Computed values

We ran r2SCAN meta-GGA on Al14Ca2Sr10O32Te (I-4) and found that its formation enthalpy is -3.25 eV/atom.
We ran r2SCAN meta-GGA on Al2Ti3N4 (P-3m1) and found that its magnetization M is 0.00 μ_B/atom.
When CsPt2Se3 (R-3m) is calculated with r2SCAN+rVV10, the shear modulus μ is 16 GPa and the Young's modulus is 42 GPa.
When a dilute Cu solute in Fe7Co12Si5 (C2/m) is calculated with r2SCAN meta-GGA, the dissolution energy of copper is -0.19 eV, the E_sol(Cu) at the solubility limit is -0.19 eV, the ΔV per Cu atom is -3.5 Å^3 and the heat of solution at saturation minus that from the element is 0.00 eV.
We ran r2SCAN meta-GGA on AlAgTa (P2/m) and found that its magnetization M is 0.00 μ_B/atom.
We ran r2SCAN meta-GGA on FeWSi (Pnma) and found that its shear modulus μ is 105 GPa and its Young's modulus is 274 GPa.
We ran r2SCAN meta-GGA on the (10-11) surface of Mg3Ga2Te4O18 (P321) and found that its specific surface energy is 1.09 J/m².
We ran r2SCAN+U on Ni2MgO3 (R3m) and found that its ρ is 5.69 g/cm^3 and its energy relative to competing phases is 41 meV/atom.